First-principles data

Compound  Space group  measured  Method  Result
hexagonal LaGa2  P6/mmm  band gap 0 eV (a metal, no gap)  DFT (r2SCAN)  calculated band gap Eg 0.00 eV
triclinic Na2H4Te2O7(010) surface  P-1  -  r²SCAN+rVV10  VBM depth below vacuum 5.13 eV